{"compound": "CaMgSn", "space_group": "P21/m, #11", "method": "DFT-r2SCAN", "band-gap shift per unit pressure [meV/GPa]": -19.1, "theoretical band gap volume deformation potential [eV]": 0.84, "theoretical rate of change of the minimum vertical gap with the natural logarithm of volume [eV]": 0.84, "bulk modulus [GPa]": 44.2}
{"compound": "EuRhO3", "space_group": "Pnma", "method": "DFT-r2SCAN", "band-gap shift per unit pressure [meV/GPa]": 1.5, "theoretical band gap volume deformation potential [eV]": -0.29, "theoretical rate of change of the minimum vertical gap with the natural logarithm of volume [eV]": -0.36, "volume dependence of the magnetic moment, ∂ln m/∂ln V": 0.17, "bulk modulus [GPa]": 194}